Compound	Symmetry	Case	Functional	Theoretical band gap [eV]
Mg5SSe4	I4/mmm	+1.5% biaxial strain in the (001) plane	mBJ	2.82